Computed values

Compound  Space group  Functional  Remark  Result
C$_{15}$H$_{12}$Ag$_2$N$_4$O$_6$S  P$\bar{1}$  r²SCAN+rVV10 shifted to the HSE06 gap  -  refractive index at long wavelengths 1.85; electronic permittivity 3.43; refractive index at 589 nm 1.91; birefringence at long wavelengths 0.345; birefringence at 589 nm 0.390; Abbe number 21
C10H10Na2O8S2  P21/c  r²SCAN+rVV10 shifted to the HSE06 gap  -  refractive index at long wavelengths 1.75; electronic permittivity 3.07; refractive index at 589 nm 1.81; birefringence at long wavelengths 0.125; birefringence at 589 nm 0.155; Abbe number 17
Ga1 Ir1 S3  P2$_1$/m  r²SCAN+rVV10 shifted to the HSE06 gap  -  refractive index at long wavelengths 2.87; electronic permittivity 8.21; refractive index at 589 nm 3.20; birefringence at long wavelengths 0.322; birefringence at 589 nm 0.459; onset of direct absorption at 1 per μm 2.28 eV
Cs2 Np1 O6 Pr1  Fm$\bar{3}$m  r²SCAN shifted to the HSE06 gap  4f levels left out  refractive index at long wavelengths 2.07; electronic permittivity 4.29; refractive index at 589 nm 2.15; Abbe number 18; onset of direct absorption at 1 per μm 3.91 eV; calculated onset above band gap 0.87 eV
C12N2F10  C2/c  r²SCAN+rVV10 shifted to the HSE06 gap  -  refractive index at long wavelengths 1.89; electronic permittivity 3.56; refractive index at 589 nm 2.06; birefringence at long wavelengths 0.891; birefringence at 589 nm 1.240; onset of direct absorption at 1 per μm 3.00 eV
O12 P4 Rb1 Y1  P2$_1$/c  r²SCAN shifted to the HSE06 gap  -  refractive index at long wavelengths 1.61; electronic permittivity 2.58; refractive index at 589 nm 1.62; birefringence at long wavelengths 0.009; birefringence at 589 nm 0.009; Abbe number 80
BaZnOS (barium zinc oxysulfide)  P3m1  r²SCAN shifted to the HSE06 gap  -  refractive index at long wavelengths 2.12; electronic permittivity 4.47; refractive index at 589 nm 2.19; birefringence at long wavelengths 0.178; birefringence at 589 nm 0.217; Abbe number 19
Bi1 Rb2 Tl1  P2$_1$/m  r²SCAN shifted to the HSE06 gap + spin-orbit coupling  -  refractive index at long wavelengths 4.11; electronic permittivity 16.9; refractive index at 589 nm 2.51; birefringence at long wavelengths 2.584; birefringence at 589 nm 1.102; onset of direct absorption at 1 per μm 0.32 eV
C2H9CoNO7P2  #2  r²SCAN+U+rVV10 shifted to the HSE06 gap  -  refractive index at long wavelengths 1.64; electronic permittivity 2.69; refractive index at 589 nm 1.65; birefringence at long wavelengths 0.030; birefringence at 589 nm 0.031; Abbe number 66
H3 Li1 S2  C2/m  r²SCAN+rVV10 shifted to the HSE06 gap  -  refractive index at long wavelengths 1.75; electronic permittivity 3.08; refractive index at 589 nm 1.80; birefringence at long wavelengths 0.156; birefringence at 589 nm 0.178; Abbe number 27
C9H13Cl2CuN3  P-1  r²SCAN+rVV10 shifted to the HSE06 gap  -  refractive index at long wavelengths 1.76; electronic permittivity 3.09; refractive index at 589 nm 1.80; birefringence at long wavelengths 0.285; birefringence at 589 nm 0.326; Abbe number 22
As2 O9 Pb2 V1  P2$_1$/c  r²SCAN+U shifted to the HSE06 gap  -  refractive index at long wavelengths 2.06; electronic permittivity 4.23; refractive index at 589 nm 2.11; birefringence at long wavelengths 0.070; birefringence at 589 nm 0.078; onset of direct absorption at 1 per μm 4.13 eV